Calculated properties

DD-PBE0 predicts that SrCaPd2O6 in Amm2 has a calculated band gap of 1.58 eV.
GGA-PBEsol gives V2Fe in I4/mmm (on the lattice of V2Ru) a longitudinal speed of sound in a polycrystal of 5.810 km/s, a transverse speed of sound in a polycrystal of 3.167 km/s and an elastic Debye temperature of 447.6 K.
HISS gives MnSnSe4 in P2/m, #10 (udud magnetic order) a net magnetic moment of 0.02 μB per atom.
GGA-PBEsol gives BiNbO4 in C2/c (-0.75% biaxial strain in the (010) plane) an energy relative to the unstrained cell of 1.445 meV/atom and a mean in-plane stress, positive in tension of -2.230 GPa.
GGA-PBEsol predicts that Cr2Cu5Ni in I4/mmm, #139 (in the unit cell of Cr2Co5Ni) has a net magnetic moment of 1.00 μB per atom.
PET-OMat-S (machine-learned potential) predicts that Ti4MnSe8 in R-3m has a volume of 21.9 Å³ per atom.
MS-PBEl predicts that ZrMn6AlIn3Sn2 in P-6m2, #187 (FM state) (remark: doubtful: it includes the strain energy of another functional's geometry) has a formation energy of -0.05 eV per atom.
HSE06 gives MgBe3Se4 in P-43m, #215 a mean electron effective mass of 0.39 electron masses.
r²SCAN predicts that Ga7As3Bi4 in R3m, #160 has a volume of 27.9 Å³ per atom.
r2SCAN+D3(BJ) gives VSn2Pt2Te10 in P-3m1, #164 a density of states within about 0.4 eV of the Fermi level of 0.524 states/eV per atom, a spin polarisation near the Fermi level of 27.48 % and a largest spin moment on one atom of 2.054 μB.
LDA predicts that MnRhCoGe in F-43m, #216 (under uniaxial strain of +2% in the [111] direction) has a volume of 12.2 Å³ per atom.
rVV10 gives C12H4I4Se2S4 in P-1, #2 (under an applied pressure of 2 GPa) a volume of 16.3 Å³ per atom.